DFT results

At the a fit to the RPA's screening (on r2SCAN's bands) level, BiInTe [Pnma, orthorhombic] shows a reciprocal screening length of 1.13 Å⁻¹.
At the a fit to the RPA's screening (on r2SCAN's bands) level, In3GaAl8P12 [P1] shows a reciprocal screening length of 1.20 Å⁻¹.
According to a fit to the RPA's screening (on r2SCAN's bands), Al$_{3}$NO$_{3}$ [R$\bar{3}$m, rhombohedral] has a reciprocal screening length of 1.47 Å⁻¹.
According to a fit to the RPA's screening (on r2SCAN's bands), Ag$_{2}$GeMgTe$_{4}$ [I$\bar{4}$2m, tetragonal] has a reciprocal screening length of 1.13 Å⁻¹.
At the a fit to the RPA's screening (on r2SCAN's bands) level, Cs$_{2}$MgTe$_{2}$ [Ibam, orthorhombic] shows a reciprocal screening length of 1.09 Å⁻¹.
At the a fit to the RPA's screening (on r2SCAN's bands) level, ordered Ga$_{0.5}$Al$_{0.5}$N [Pna2$_{1}$, orthorhombic] shows a reciprocal screening length of 1.40 Å⁻¹.
According to a fit to the RPA's screening (on r2SCAN's bands), hexagonal GaO$_{3}$Y [P6$_{3}$cm, hexagonal] has a reciprocal screening length of 1.43 Å⁻¹.
According to a fit to the RPA's screening (on r2SCAN's bands), ordered Hg$_{0.125}$Cd$_{0.875}$Te [F$\bar{4}$3m, cubic] has a reciprocal screening length of 1.12 Å⁻¹.
At the a fit to the RPA's screening (on r2SCAN's bands) level, B$_{4}$O$_{7}$Sn [Pmn2$_{1}$, orthorhombic] shows a reciprocal screening length of 1.48 Å⁻¹.
At the a fit to the RPA's screening (on r2SCAN's bands) level, GaO$_{3}$Sc [P6$_{3}$cm, hexagonal] shows a reciprocal screening length of 1.46 Å⁻¹.
According to a fit to the RPA's screening (on r2SCAN's bands), As$_{6}$Ba$_{4}$Cd$_{3}$Li$_{2}$ [Cmcm, orthorhombic] has a reciprocal screening length of 1.18 Å⁻¹.
At the a fit to the RPA's screening (on r2SCAN's bands) level, CaO$_{4}$Zn$_{3}$ [Pm$\bar{3}$m, cubic] shows a reciprocal screening length of 1.47 Å⁻¹.
At the a fit to the RPA's screening (on r2SCAN's bands) level, MoO$_{6}$Sb$_{2}$ [P$\bar{1}$, triclinic] shows a reciprocal screening length of 1.31 Å⁻¹.
According to a fit to the RPA's screening (on r2SCAN's bands), N$_{3}$SrW [P1, triclinic] has a reciprocal screening length of 1.37 Å⁻¹.
According to a fit to the RPA's screening (on r2SCAN's bands), AlCuS$_{4}$Zn$_{2}$ [I$\bar{4}$2m, tetragonal] has a reciprocal screening length of 1.28 Å⁻¹.
According to a fit to the RPA's screening (on r2SCAN's bands), InNaTe$_{2}$ [I4/mcm, tetragonal] has a reciprocal screening length of 1.12 Å⁻¹.
According to a fit to the RPA's screening (on r2SCAN's bands), Ag$_{2}$In$_{2}$S$_{5}$Zn [C222$_{1}$, orthorhombic] has a reciprocal screening length of 1.24 Å⁻¹.
At the a fit to the RPA's screening (on r2SCAN's bands) level, BLiO$_{3}$Zn [Cc, monoclinic] shows a reciprocal screening length of 1.44 Å⁻¹.
According to a fit to the RPA's screening (on r2SCAN's bands), BiCdO3 [R3] has a reciprocal screening length of 1.36 Å⁻¹.
At the a fit to the RPA's screening (on r2SCAN's bands) level, Na2Zn2Se3 [C2/c] shows a reciprocal screening length of 1.15 Å⁻¹.
According to a fit to the RPA's screening (on r2SCAN's bands), ordered Mg$_{0.2}$Cd$_{0.8}$Te [I$\bar{4}$m2, tetragonal] has a reciprocal screening length of 1.12 Å⁻¹.
According to a fit to the RPA's screening (on r2SCAN's bands), ordered CdSe$_{0.2}$S$_{0.8}$ [Cmc2$_{1}$, orthorhombic] has a reciprocal screening length of 1.21 Å⁻¹.
According to a fit to the RPA's screening (on r2SCAN's bands), Cu$_{3}$S$_{8}$Ta$_{2}$Tl$_{3}$ [C2, monoclinic] has a reciprocal screening length of 1.22 Å⁻¹.
According to a fit to the RPA's screening (on r2SCAN's bands), CdInPS [R3m, rhombohedral] has a reciprocal screening length of 1.20 Å⁻¹.
According to a fit to the RPA's screening (on r2SCAN's bands), Al$_{7}$As$_{8}$BiGa$_{8}$P$_{8}$ [P1, triclinic] has a reciprocal screening length of 1.19 Å⁻¹.
According to a fit to the RPA's screening (on r2SCAN's bands), CaLa$_{4}$O$_{13}$Si$_{3}$ [P6$_{3}$, hexagonal] has a reciprocal screening length of 1.40 Å⁻¹.
According to a fit to the RPA's screening (on r2SCAN's bands), beta-Ga$_{2}$O$_{3}$ [C2/m, monoclinic] has a reciprocal screening length of 1.46 Å⁻¹.
According to a fit to the RPA's screening (on r2SCAN's bands), CdAlSbS [R3m] has a reciprocal screening length of 1.17 Å⁻¹.
According to a fit to the RPA's screening (on r2SCAN's bands), O$_{4}$SrW [P2$_{1}$/c, monoclinic] has a reciprocal screening length of 1.37 Å⁻¹.
According to a fit to the RPA's screening (on r2SCAN's bands), S [P3$_{2}$21, trigonal] has a reciprocal screening length of 1.24 Å⁻¹.
According to a fit to the RPA's screening (on r2SCAN's bands), Ga2TeSe2 [Cc] has a reciprocal screening length of 1.18 Å⁻¹.
At the a fit to the RPA's screening (on r2SCAN's bands) level, O$_{4}$PbSr$_{2}$ [Pbam, orthorhombic] shows a reciprocal screening length of 1.35 Å⁻¹.